## Li₂HgSiSe₄ (space group I4̄2m, no. 121)
DFT-PBEsol results
calculated energy band gap: 1.25 eV

## Nb₁₄WZn (space group P4/mmm, no. 123), neutral niobium vacancy (VNb) (site 3 of 5), periodic cell with 32 atoms
DFT-PBEsol results
density of states within about 0.4 eV of the Fermi energy: 1.027 states/eV per atom

## Pd₅SnSe₂, palladium-site nickel (NiPd) (10-fold site) in a sheet, site fraction 1/20
DFT-HSE06 results
calculated occupied-unoccupied gap: 0.000 eV

## Al2PAs (space group P-1)
DFT-HSE06 results
calculated energy band gap: 0.00 eV